Simulation summary

Q: What does RPBE//r2SCAN+rVV10 give for the reaction SiCl4 → SiCl3* + Cl* (dissociative adsorption) on bare Co(0001) surface (0.84 nm² supercell) (remark: r2SCAN+rVV10 missed its lab check on barriers; other bonds change too)?
A: The reverse barrier is 1.74 eV.

Q: What does rev-vdW-DF2 give for Ti in place of one Mo atom 2.3 Å below the Mo/Si-terminated tetragonal MoSi2(110) surface?
A: The height of the titanium atom over the uppermost atoms of the pristine surface is -2.24 Å, the displacement Δr of Ti from its nominal lattice site is 0.07 Å, the d_min(Ti–Si) is 2.63 Å, the d_min(Ti–Mo) is 3.11 Å, the atoms-in-molecules (AIM) charge of titanium is 1.09 e and the Δr_max (host atoms) is 0.08 Å.

Task: estimate the HSE06 hybrid DFT result for substitutional Al on an Zr site near the amorphous ZrO2/amorphous Al2O3 interface (distance to interface 1 = 4.7 Å, in a-ZrO2, O coordination number 6) (remark: one site in one model; a metastable level; the glass itself may hold the carrier; this method missed its lab check).
Answer: (0/-1) charge transition level above the VBM of amorphous ZrO2 0.84 eV, E_CBM(a-ZrO2) − ε(0/-1) 4.23 eV, (0/-1) charge transition level above the VBM of amorphous Al2O3 0.86 eV and E_CBM(a-Al2O3) − ε(0/-1) 4.57 eV

Task: estimate the detailed balance with unit sticking on optB88-vdW//rev-vdW-DF2 result for Mo(C6H6)2 adsorbed on Mo(111) (remark: the same calculation in rev-vdW-DF2 missed its lab check on binding energies).
Answer: log₁₀ of the desorption rate coefficient in s⁻¹ at 200 °C 1.7

Q: What does r2SCAN ΔSCF on r2SCAN+rVV10 geometries give for an S atom (bonded to C and Si of the surface) of reacted atomic S (turned into CH3S (with CH3 from the slab, on Si)) on α-cristobalite SiO2(101) with 2.4 OSiMe3 and 2.4 OH per nm² (coverage 0.61 per nm²) (remark: its lab check passed, but had no case like this; one of several forms of this termination; other products may be lower)?
A: The E_B(S 2p3/2) (adsorbate-free surface E_vac = 0, calibrated to one experimental line) is 167.21 eV.

Q: What does rev-vdW-DF2 give for SiCl4* scission to SiCl3* + Cl* over Ni-terminated δ-phase Ni2Si (100) (lattice axes b < a < c) carrying 2.9 preadsorbed PF3 per nm² (supercell area of 1.05 nm²) (remark: the layer rearranges into a higher form than its reference, and a lower one may exist; the saddle is mainly another motion than the bond's breaking)?
A: The breaking Si-Cl bond distance at the TS is 2.09 Å, the magnitude of the TS imaginary frequency with the slab atoms held fixed is 72 cm-1, the net Bader charge of the adsorbate at the transition state is -0.07 e and the change in forward activation energy on including zero-point energy is -0.02 eV.

Task: estimate the r2SCAN+rVV10 result for the band of the torsion of CH3 bonded to N (3 modes per cell) at the reacting site after the step Hf(NMe2)4 → Hf(NMe2)3* + NMe2* on Ru(0001), with a quarter layer of O in hcp hollows (2×2) (1.0 nm² cell) (remark: the product may have lower forms).
Answer: weight of the assigned motion in the band 50 %

Task: estimate the detailed balance with unit sticking on rev-vdW-DF2 result for Al(MeCp)I2 adsorbed on Al-terminated D023-ZrAl3(110) (remark: this method missed its lab check on binding energies; some starts fell apart, so it may be short-lived).
Answer: log₁₀ of the desorption rate coefficient in s⁻¹ at 200 °C -8.0, log₁₀ of the desorption rate coefficient in s⁻¹ at 300 °C -3.5 and log₁₀ of the desorption rate coefficient in s⁻¹ at 400 °C -0.4

Task: estimate the TASK on r2SCAN geometries result for rutile GeO2 (P42/mnm) with Mo on 2.08% of the Ge sites (7.5×10²⁰ cm⁻³) (periodic array of neutral dopants, at the undoped r2SCAN lattice, no spin-orbit coupling) (remark: not checked against measurements; other states lie between the host-like edges).
Answer: calculated ΔE_g on doping (host-like band edges) 0.106 eV

Q: What does r2SCAN meta-GGA give for Pd on Zr's site in monoclinic ZrO2 (P21/c) (net spin 0 μB at charge -2 and 1 μB at charge -3) (remark: the host also self-traps holes; such values missed their lab check)?
A: The full width at half maximum of the emission band at 0 K for hole capture at charge -3 is 0.59 eV.

Task: estimate the r2SCAN meta-GGA result for PtAl2 (#225) (CaF2-type lattice, compressed hydrostatically to 4 GPa).
Answer: a 5.847 Å
As measured, PtAl2 (cubic, Fm-3m) at ambient pressure has a = 5.922 Å.

Q: What does HSE06 hybrid DFT give for a Si vacancy near the interface of nitrided SiO2 on Si0.75Ge0.25(110) strained to Si (depth in Si0.75Ge0.25 = 8.5 Å relative to interface 1, first-shell neighbours 3×Ge, 1×Si) (remark: one site in one model; one charge is only metastable; this method missed its lab check)?
A: The vertical transition level relative to the valence band maximum of Si0.75Ge0.25, q = +1 → 0 is 0.16 eV, the E_rel (q: +1 → 0, after the vertical transition) is 0.29 eV, the vertical transition level relative to the valence band maximum of Si0.75Ge0.25, q = 0 → +1 is -0.38 eV, the E_rel (q: 0 → +1, after the vertical transition) is 0.25 eV and the ΔQ = (Σ m_i ΔR_i²)^½ between charge states +1 and 0 is 9.3 amu^½ Å.

Task: estimate the HISS result for a nearest-neighbor C_Si–C_Si pair in β-Si3N4 (#176) (N↑ − N↓ equivalent to 1 μB at q = +1 and 0 μB at q = 0, higher-lying local minimum at q = 0) (remark: the pair isn't bound at some charges; such values missed their lab check).
Answer: Franck–Condon shift d_FC in charge state +1, from the geometry of charge state 0 1.06 eV, S_HR in charge state +1, from the geometry of charge state 0 12, ħω_eff, charge state q = +1, along the +1/0 configuration coordinate 85 meV, Franck–Condon shift d_FC in charge state 0, from the geometry of charge state +1 1.08 eV, S_HR in charge state 0, from the geometry of charge state +1 11 and ħω_eff, charge state q = 0, along the +1/0 configuration coordinate 94 meV

Task: estimate the PBEsol on r2SCAN geometries result for Al on Mo's site (1.0 Å outside the electrode's outer plane; nearest its centre are Al at 0.0 Å, O at 1.8 Å and O at 1.9 Å) in a stack of amorphous Al2O3 layer between (110)-oriented molybdenum electrodes with an additional 6.2 oxygen atoms per square nanometre (remark: atoms' shifts narrowly missed their lab check; one small model of the interface; the stack has a lower, rebuilt form).
Answer: initial-state O 1s BE with the defect minus that without it, for one atom 1.8 Å from the defect center -0.36 eV, defect-induced chemical shift of the oxygen 1s binding energy (initial state, one atom, lower-valued of 2 environments at 1.9 Å from the defect centre) -0.10 eV, change in O 1s binding energy on introducing the defect (initial-state model, single atom, higher in value of 2 kinds of site 1.9 Å from the defect centre) 0.23 eV, initial-state Mo 3d BE with the defect minus that without it, for one atom 2.7 Å from the defect center -0.21 eV, initial-state Al 2p BE with the defect minus that without it, for one atom 2.8 Å from the defect center 0.15 eV and initial-state Mo 3d BE with the defect minus that without it, for one atom 2.8 Å from the defect center -0.13 eV

Task: estimate the ωB97M-V/C-PCM//B3LYP-D4 result for HO2⁻ oxidation of the Si-Si bond in SiH3-SiH3, a cluster model of silicon, in water (1 further explicit water, etchant at 1 mol/L, an alternative to the lowest path found, multistep oxidation) (remark: this method missed its lab check; with so few waters the barrier may be far off).
Answer: Δ‡G at 25 °C (greatest increase from the reactants or any preceding local minimum) 36.1 kJ/mol

Q: What does HSE06 hybrid DFT give for a nearest-neighbor Hf_Al–La_Al pair in alpha-Al2O3 (#167) (energetically preferred configuration in each charge state) (remark: the supercell may bias an open shell's anisotropy; not checked against measurements)?
A: The defect level E(+1/0) − E_v, hydrostatic strain with ΔV/V₀ = -1.5% is 6.701 eV, the defect level E(+1/0) − E_v, hydrostatic strain with ΔV/V₀ = +1.5% is 6.612 eV, the thermodynamic transition level ε(+1/0) relative to the valence band maximum under -2% biaxial strain in the (001) plane is 6.790 eV, the thermodynamic transition level ε(+1/0) relative to the valence band maximum under +2% biaxial strain in the (001) plane is 6.286 eV, the defect level E(+1/0) − E_v in the most stable orientation, uniaxially stressed along [100] to -1% strain is 6.679 eV and the defect level E(+1/0) − E_v in the most stable orientation, uniaxially stressed along [100] to +1% strain is 6.591 eV.

Q: What does HSE06 on r2SCAN geometries give for an O atom (bonded to 1 Ga and 3 Zn; 3.16 Å from the defect) at an O vacancy with one H 3.7 Å away (charge -1; as H on metal; the missing O was bonded to 2 Ga and 1 Zn; the metals nearest to the vacant site are Zn at 1.4 Å, In at 1.9 Å, Zn at 2.3 Å, Ga at 3.0 Å and Zn at 3.3 Å) in amorphous In-Ga-Zn oxide (In:Ga:Zn = 1:1:2) (remark: such values missed their lab check; a learned potential made the glass; metals trap two of the electrons, and in HSE06 such forms are almost never as stable as charge +1)?
A: The ¹⁷O quadrupole coupling C_Q (eQV_zz/h) is -3.81 MHz.

Q: What does HSE06 hybrid DFT give for Os on Al's site in wurtzite AlN (P63mc) (charge -1, spin 1, about C3v symmetry, nucleus: N with 4 Al at 1.86 to 1.90 Å, 4.79 Å from the atom with the most spin, mean of 6 alike)?
A: The isotropic ¹⁴N hfcc is 1.39 MHz, the axial part b of the ¹⁴N hyperfine interaction (A∥ = a_iso + 2b) is 0.20 MHz, the ¹⁴N nuclear quadrupole coupling constant is -0.42 MHz, the asymmetry parameter η is 0.04, the net spin within the atom's Voronoi cell is 0.006 electrons and the net s-electron spin within the atom's projector augmented-wave sphere is 0.001 electrons.

Task: estimate the optB88-vdW//rev-vdW-DF2 result for the reaction Al(CH3CH(CH2)CH3)(iPr-amd)* → Al(iPr-amd)* + CH3CH(CH2)CH3* on Al/Cu-terminated η2-CuAl(001) (axes b < c < a) (iPr-amd: N,N'-diisopropylacetamidinate) (remark: this method puts whole depositions too far uphill).
Answer: energy of reaction with all species adsorbed separately 0.52 eV

Q: What does HSE06 on r2SCAN geometries give for an O atom (bonded to 1 In and 2 Zn; 3.16 Å from the defect) at an O vacancy holding one H (charge +1; as H on metal; the missing O was bonded to 2 In, 1 Ga and 1 Zn; nearest metals Ga at 1.9 Å, In at 2.3 Å, Zn at 2.5 Å, In at 2.7 Å and In at 3.9 Å) in a-In–Ga–Zn–O with cation ratio In:Ga:Zn = 4:1:1 (remark: such values missed their lab check; a learned potential made the glass)?
A: The ¹⁷O quadrupole coupling C_Q (eQV_zz/h) is 4.88 MHz.

Q: What does r2SCAN on r2SCAN+rVV10 geometries give for a C atom (bonded to 3 H and N; one of 2 alike) of intact adsorbed SiH3(NMe2) on surface-hydroxylated m-HfO2(-111) (2.3 OH_t and 2.3 OH_br per nm²) (adsorption density 0.76 nm⁻²)?
A: The ground-state q_Bader(C) is 0.21 e, the C Bader charge (core-hole state, incl. hole charge) is -0.80 e, the Bader electron gain ΔN of the adsorbate in response to core ionization (overestimates the transferred charge) is 0.17 and the range of initial-state C 1s core-level shifts among like atoms (max − min) is 0.29 eV.

Task: estimate the HSE06 on r2SCAN+rVV10 geometries result for zinc blende Al0.75Sc0.25N with Mg on 8.33% of the cation sites and Hf on 8.33% of the cation sites (stress-free, one quasi-random Al28Sc12Hf4Mg4N48 cell) (remark: not checked against measurements).
Answer: energy difference from the wurtzite phase, E − E_wurtzite 124.7 meV per formula unit

Q: What does r2SCAN on r2SCAN+rVV10 geometries give for the reaction Se-Se + HF → Se-F + H-Se of one molecule with one Se-Se bond in As2Se3 in the amorphous state (one 2.35 Å Se–Se bond picked for a low transition state, attacked Se bonded to 1 Se and 1 As, leaving Se bonded to 1 Se and 1 As at 92° to the bond) (remark: barely checked against measurements; a learned potential made the glass; other bonds change too; probably about 0.2 eV too low, to judge by coupled cluster on molecules; the highest of 2 saddles; the attacked bond doesn't fully break; a higher saddle may lie on the way)?
A: The relative TS energy ΔE_TS (w.r.t. the gas-phase reactant and guest-free glass) is 1.63 eV and the transition-state energy above the molecule's lowest state beside the bond is 1.93 eV.

Q: What does r2SCAN meta-GGA give for the point defect Ir_Zn in ordered Mg0.125Zn0.875Se (#216) (ordered-alloy cell, site 4b, Se coordination number 4, mean interatomic distance to these Se atoms 2.47 Å) (remark: the spin is unsure)?
A: The number of unpaired electrons in the +2 charge state is 1, the number of unpaired electrons in the +1 charge state is 2, the number of unpaired electrons in the 0 charge state is 3, the number of unpaired electrons in the -1 charge state is 2, the Ir local moment for q = +2 (PAW sphere) is 0.55 μ_B and the Ir local moment for q = +1 (PAW sphere) is 1.15 μ_B.

Task: estimate the LAK on r2SCAN geometries result for an O atom (of a hydroxyl; neighbours Zn at 1.92 Å (which has 4 O), Zn at 1.93 Å (3 O); H at 0.994 Å; 0.99 Å from the defect) at interstitial H (charge -1; as a hydroxyl; nearest metals Zn at 2.5 Å, Zn at 2.5 Å, Zn at 2.5 Å, Zn at 2.6 Å and Zn at 3.1 Å) in amorphous indium zinc oxide with an atomic In:Zn ratio of 1:5 (remark: such values missed their lab check; a learned potential made the glass; it may ionize in a larger cell; metals trap two of the electrons, and in HSE06 such forms are almost never as stable as charge +1).
Answer: ¹⁷O quadrupole coupling C_Q (eQV_zz/h) -5.06 MHz and electric field gradient asymmetry parameter 0.77

Q: What does TASK on r2SCAN geometries give for Be-substituted AlSb (F-43m, 1.56% Be occupancy on the Al site, 2.7×10²⁰ cm⁻³) (periodic doping, neutral charge state, lattice vectors held at pristine r2SCAN+rVV10 values, SOC off) (remark: not checked against measurements)?
A: The root-mean-square matrix element for hole scattering by dopants, multiplied by the cell volume, at wavevector transfer 0.44 Å⁻¹ and 0.16 eV from the band edge is 38 eV Å³.

Q: What does ωB97M-V/SMD//B3LYP-D4 give for the first transition state in the aqueous cleavage of the Ge-Ge bond of Ge(GeH3)(OH)F-GeH3 (a cluster model of germanium) by HF2⁻ (3 further explicit waters, etchant at 1 mol/L, associative path; at this point: Ge-F forms and 2 H transfers) (remark: the vibrations don't confirm a saddle)?
A: The WBI(Ge–Ge_leaving) is 0.93, the IAO charge on the central Ge atom is 0.96 e, the charge of the departing Ge atom in the intrinsic atomic orbital basis is 0.27 e and the WBI of the forming Ge–F bond is 0.07.

Task: estimate the HSE06 on r2SCAN geometries result for an O atom (neighbours Zn at 1.94 Å (which has 4 O), Zn at 1.95 Å (4 O), Zn at 1.96 Å (4 O), Zn at 1.97 Å (4 O); 2.59 Å from the defect) at an O vacancy holding one H (charge +1; as H on metal; the missing O was bonded to 2 In and 2 Zn; nearest metals Zn at 2.2 Å, Zn at 2.3 Å, In at 2.3 Å, In at 2.6 Å and In at 3.0 Å) in amorphous indium zinc oxide with an atomic In:Zn ratio of 2:1 (remark: such values missed their lab check; a learned potential made the glass).
Answer: ¹⁷O quadrupole coupling C_Q (eQV_zz/h) 0.61 MHz and electric field gradient asymmetry parameter 0.76

Task: estimate the HSE06 hybrid DFT result for the oxygen vacancy (V_O) close to the interface of arsenic-terminated In0.5Ga0.5As(001) with Al2O3 (1.8 Å into the amorphous Al2O3 from interface 1, the upper As-terminated (001) face of In0.5Ga0.5As against Al2O3, total charge +2, reaction: H in the O vacancy + H on a nearby anion → the vacancy + H2) (remark: one path at one site in one model; the H2 is bound to the site; not checked against measurements).
Answer: reverse barrier 0.34 eV

Q: What does HSE06 ΔSCF on r2SCAN geometries give for a Zn atom (neighbours O at 1.87, 1.96, 1.99 and 1.99 Å; nearest metal Zn at 2.84 Å) in amorphous gallium zinc oxide with an atomic Ga:Zn ratio of 1:1 (undefected host, quenched structure no. 6) (remark: not checked against measurements; a learned potential made the glass)?
A: The E_B(Zn 2p) − ⟨E_B(Zn 2p, defect-free film)⟩ is 0.16 eV.

Task: estimate the DFT (PBEsol) result for randomly distributed substitutional Ir on Co sites in CoSi2 (#225) (concentration 36% on the cobalt sublattice, 12.1 per 100 sites overall) (remark: a cell changed shape, which a film might not allow).
Answer: g(E_F), electronic density of states per atom at the Fermi level 0.31 states/(eV atom)

Q: What does self-consistent HSE06 on r2SCAN+rVV10 geometries give for a slab of Pca2_1 ZrO2(001) in contact on both sides with the Co face of short-circuited CoSi2(001) electrodes (8-cation-layer film, CaF2-type CoSi2 electrodes strained to the film's lattice, monodomain, sharp interfaces, polarization referenced to the cubic fluorite phase) (remark: the same calculation in HSE06 missed its lab check; sensitive to the k-mesh; a hybrid is unreliable in the metal)?
A: The hole Schottky barrier height with polarization pointing toward the interface is 2.19 eV.